First-principles data

4H-SiC (P63mc) with a substitutional Sb concentration of 3.0×10²¹/cm³ (6.25% of C lattice sites), periodically repeated neutral dopants, h site coordinated by 4 Si, r2SCAN lattice constants of the pristine host, site symmetry 3m, no SOC
functional: HSE06 on r2SCAN geometries
remark: not checked against measurements
computed forbidden energy gap of the dopant-free host: 3.137 eV

Si3Ge (P-4m2) with Sn on 2.08% of the Si sites (7.5×10²⁰ cm⁻³), ordered alloy, periodic array of neutral dopants, site beside 2 Si and 2 Ge, at the undoped r2SCAN lattice, site symmetry mm2, no spin-orbit coupling
functional: TASK on r2SCAN geometries
remark: not checked against measurements
computed forbidden energy gap of the dopant-free host: 0.757 eV

aluminum-doped Si3Ge (P-4m2) containing 7.5×10²⁰ cm⁻³ of substitutional Al_Ge (6.25% of that sublattice), ordered alloy supercell, periodic charge-neutral doping, pristine r2SCAN lattice constants, SOC not included
functional: r2SCAN
remark: not checked against measurements
computed forbidden energy gap of the dopant-free host: 0.553 eV

bromine-doped 2H-MoSe2 (P63/mmc) at a doping level of 5.0×10²⁰ atoms/cm³ (1.56% Se-site substitution), layered bulk, neutral dopants in a periodic supercell, undoped r2SCAN+rVV10 lattice parameters, without SOC
functional: r2SCAN on r2SCAN+rVV10 geometries
remark: not checked against measurements
computed forbidden energy gap of the dopant-free host: 0.998 eV

4H-SiC (P63mc) with a substitutional Sb concentration of 3.0×10²¹/cm³ (6.25% of Si lattice sites), dopants: neutral and periodic, site: quasi-cubic, neighbors: 4 C, lattice: undoped r2SCAN, site symmetry: 3m, SOC: off
functional: HSE06 on r2SCAN geometries
remark: not checked against measurements
computed forbidden energy gap of the dopant-free host: 3.137 eV

1.85 at.% As-substituted Si (Fd-3m, impurity density 9.2×10²⁰ cm⁻³), neutral dopants arranged periodically, fixed undoped r2SCAN cell, without spin-orbit interaction
functional: r2SCAN
remark: not checked against measurements
computed forbidden energy gap of the dopant-free host: 0.779 eV

monoclinic β-Ga2O3 (C2/m) with 2.78% of the O atoms replaced by S (1.6×10²¹ cm⁻³), periodic array of neutral dopants, site beside 3 Ga (1 of them tetrahedral), at the undoped r2SCAN lattice, no spin-orbit coupling
functional: LAK on r2SCAN geometries
remark: not checked against measurements
computed forbidden energy gap of the dopant-free host: 3.243 eV
computed gap between occupied and unoccupied bands of the doped supercell at the sampled k-points: 2.963 eV

1.85 at.% N-substituted Ge (Fd-3m, impurity density 8.1×10²⁰ cm⁻³), periodically repeated neutral dopants, lattice constants fixed at the undoped r2SCAN values, no SOC, L-point conduction band edge
functional: LAK on r2SCAN geometries
remark: not checked against measurements
computed forbidden energy gap of the dopant-free host: 0.754 eV

InGaZnO4 (R3m) with Ta on 25% of the In sites (3.1×10²¹ cm⁻³), crystal with Ga and Zn in separate layers, periodic array of neutral dopants, at the undoped r2SCAN lattice, no spin-orbit coupling
functional: HSE06 on r2SCAN geometries
remark: not checked against measurements
computed forbidden energy gap of the dopant-free host: 2.996 eV

Si3Ge (P-4m2) with C on 4.17% of the Si sites (1.5×10²¹ cm⁻³), ordered alloy, periodic array of neutral dopants, site beside 4 Si, at the undoped r2SCAN lattice, site symmetry -42m, no spin-orbit coupling
functional: HSE06 on r2SCAN geometries
remark: not checked against measurements
computed forbidden energy gap of the dopant-free host: 0.905 eV

InGaZnO4 (R3m) with Sn on 11.1% of the Ga sites (1.4×10²¹ cm⁻³), crystal with Ga and Zn in separate layers, periodic array of neutral dopants, at the undoped r2SCAN lattice, no spin-orbit coupling
functional: TASK on r2SCAN geometries
remark: not checked against measurements
computed forbidden energy gap of the dopant-free host: 2.672 eV

niobium-doped In2O3 (Ia-3) with [Nb_In] = 1.9×10²¹ cm⁻³ (6.25% of that sublattice), ordered array of neutral impurities, 6 nearest-neighbor O, pure host's r2SCAN lattice, local symmetry 2, spin-orbit coupling neglected
functional: HSE06 on r2SCAN geometries
remark: not checked against measurements
computed forbidden energy gap of the dopant-free host: 2.587 eV